First-principles data

Pt₁₀NiPd (space group Cm, #8) / EAM (force field) / bulk modulus 261 GPa
ScInGaN₃ (space group C2/m, #12), neutral N vacancy defect (next to 3 Ga, 1 In and 2 Sc), calculated in a cell of 24 atoms / r2SCAN / mean outward shift of the defect site's first shell of neighbours 0.005 Å / largest shift of a host atom 0.314 Å
BaCuSnSb(001) slab (space group Cmcm, #63), film thickness 12.0 Å / HISS (remark: doubtful: it includes the strain energy of another functional's geometry) / surface energy 0.53 J/m2
Ba₂NiCu (space group R3m, #160) / HSE06 (remark: doubtful: it includes the strain energy of another functional's geometry) / formation energy -0.02 eV/atom
AgMnO4 (space group P21/c), (010) surface, 12.5 Å film / r2SCAN / mean distance to the nearest neighbour 1.711 Å / distance between the film's outermost nuclei 11.49 Å / shortest distance between two atoms 1.590 Å
WMo (space group Amm2), (010) surface, 6.7 Å film / r2SCAN (remark: doubtful) / density of states within about 0.2 eV of the Fermi level 0.941 states/eV per atom
InGa₇P₂As₆ (space group Cmm2, #35), neutral antisite In on the Ga sublattice (site 1 of 5), calculated in a cell of 32 atoms / DSH / calculated widest gap near the Fermi level 1.633 eV / calculated gap between filled and empty levels 1.633 eV
Ti3Zn3N (space group Fd-3m), Hf substituting for Ti, 1 in 12 / optB88-vdW / density of states within about 0.4 eV of the Fermi level 0.741 states/eV per atom
GeSi₂ (space group P2/m, #10), neutral Si vacancy defect (next to 2 Ge and 2 Si), calculated in a cell of 48 atoms / HSE12 (remark: doubtful: the moment doesn't fit the electron count, so bands are partly filled on this k-mesh) / calculated gap between filled and empty levels 0.000 eV / net spin moment of the cell 0.750 μB / largest spin moment on one atom 0.223 μB
Ti6Cu5Al (space group P4mm) / PBEsol / density of states within about 0.4 eV of the Fermi level 0.585 states/eV per atom
Al₃PAs₂ (space group I4̄m2, #119) / mBEEF / median energy of the optical transitions 5.154 eV
CaPtZn₃(110) slab (space group Cmcm, #63), film thickness 20.5 Å / rev-vdW-DF2 (remark: doubtful: it includes the strain energy of another functional's geometry) / surface energy 1.10 J/m2
BaSrCa2Pt (space group P2/m), La substituting for Ca, 1 in 12 / vdW-DF-C09 (remark: doubtful: it includes the strain energy of another functional's geometry) / substitution energy 0.00 eV
Zr₂Nb₂CN (space group P4mm, #99), W dopant on a Nb site (next to 4 C and 1 N), sublattice concentration 1/8 / HISS / density of states within about 0.4 eV of the Fermi level 0.368 states/eV per atom
Ga₇AlSb₈ (space group Cm, #8), Cd dopant on a Ga site (site 5 of 7), sublattice concentration 1/21 / r2SCAN (remark: doubtful) / substitution energy 0.63 eV
MnFe₂B(110) slab (space group I4̄, #82), film thickness 11.8 Å / r2SCAN / mean distance to the nearest neighbour 2.135 Å / distance between the film's outermost nuclei 11.26 Å / shortest distance between two atoms 2.104 Å